ordered Hf0.5Zr0.5Pt3 (space group P63/mmc) by r2SCAN -> interband imaginary permittivity ε″ at 3 eV 28, interband imaginary permittivity ε″ at 5 eV 12